DFT results

Al4AsGa3P6 in R3m, #160, neutral Cu interstitial defect (Cu(i)), 56-atom cell, from the pure elements by DFT-HSE06 (remark: doubtful: it includes the strain energy of another functional's geometry) => defect formation energy 2.06 eV
Ba3Pt3Sr in R-3, #148, (0001) surface, 12.0 Å film by DFT-PBEsol => WF 2.08 eV
Pt4Zr3 in R-3, #148, Al-on-Pt substitution (AlPt) (site 1 of 3), 1 in 16 by DFT-r2SCAN => energy of substitution 1.40 eV
InNaSe2 in R-3m, #166, (11-20) surface, 6.0 Å film by DFT-r2SCAN => ionization energy 4.91 eV
HfN3Ti2 in P4/nmm, #129, neutral Ti-on-Hf antisite defect (TiHf), 48-atom cell by HSE12 => N(E) within ~0.4 eV of EF 0.295 states/eV per atom
wolframite-type gallium niobate, (010) surface, 11.1 Å film by r2SCAN+D3(BJ)-ATM => surface formation energy 1.37 J/m^2
La2SbSe in P4/mmm, #123 by optB88-vdW => N(E) within ~0.4 eV of EF 0.468 states/eV per atom
AuCuMg3PdY3 in P3, #143 by DFT-r2SCAN => N(E) within ~0.4 eV of EF 0.728 states/eV per atom
F2N2Zn in C2/m, #12 by DFT (LDA) (remark: doubtful: the cell isn't fully relaxed) => calculated largest gap near EF 5.143 eV, calculated HOMO-LUMO gap 5.143 eV
Al5RhW2 in P4/mmm, #123, neutral Al-on-Rh antisite defect (AlRh), 32-atom cell by MS-PBEl => N(E) within ~0.4 eV of EF 0.501 states/eV per atom
Cl4ORe in I4, #79, N-on-O substitution (NO), 1 in 5 by optB88-vdW (remark: doubtful: the moment doesn't fit the electron count, so bands are partly filled on this k-mesh) => net spin magnetic moment per cell 3.795 μ_B, max. atomic spin moment ms 0.652 μ_B
NiAs-type barium monoxide, W-on-Ba substitution (WBa), 1 in 18 by DD-r2SCANH (remark: doubtful) => net spin magnetic moment per cell 4 μ_B
Al9Ti2W in Fmmm, #69 by DFT-PBEsol => mean atomic volume 15.2 A^3/atom
wurtzite ZnSe in P63mc, Ta substituting for Zn, 6.25% Ta by DFT-PBEsol => net spin magnetic moment per cell 2.926 μ_B, max. atomic spin moment ms 1.345 μ_B
Pd5Zn4Zr in P4/mmm, #123, (101) surface, 11.8 Å film by SevenNet-0 (machine-learned potential) => surface formation energy 1.36 J/m^2
Cd2Se3Sn2Te in P4mm, #99 by DFT-PBEsol => mean atomic volume 25.4 A^3/atom
La4Ni3PdZn2 in Cm, #8 by DFT-HSE06 => mean atomic volume 21.3 A^3/atom
AgBaZn2 in R-3m, #166, (11-20) surface, 6.7 Å film by DFT-PBEsol => N(E) within ~0.2 eV of EF 0.679 states/eV per atom
CoNi2 in P-3m1, #164, (0001) surface, 12.0 Å film by DFT-r2SCAN => magnetic moment per atom 1.12 μB per atom
CaSn2O3 in Pnma, N substituting for O (site 2 of 2), 4.17% N by r2SCAN+D3(BJ) => a 5.747 Å, unit-cell parameter b 13.92 Å, c lattice constant 5.406 Å, average distance from the impurity site to the 4 nearest atoms 2.244 Å, relative change in mean atomic volume 0.414 %
F6NiSn2 in P-3, #147, (10-10) surface, 5.1 Å film by DFT-PBEsol => ionization energy 5.59 eV
AlAu5 in P-62m, #189 by MACE-MPA-0 (machine-learned potential) => bulk modulus B 133 GPa
WV2IrO8 in Imm2 by MACE-MPA-0 (machine-learned potential) (remark: doubtful: it relaxed to a cell whose proportions differ from the given one's by over 8%) => lowest zone-center optical phonon frequency (negative if imaginary) 88.85 cm^-1
TiMn3Ir2Al2 in P-4m2, Ta substituting for Ti, 1 in 4 by MACE-MPA-0 (machine-learned potential) => energy of substitution 0.54 eV